DFT results

1. Hf3C2N (I4/mmm): PBEsol atomic volume 12 Å3/atom
2. Ba2IrNiO6 (Fm-3m): PBEsol atomic volume 13 Å3/atom
3. BaIr2Cu (R3m), -3.6% biaxial strain in the (0001) plane: PBEsol atomic volume 21 Å3/atom
4. PbH2CdO2Cl2 (P3m1): PBEsol atomic volume 16 Å3/atom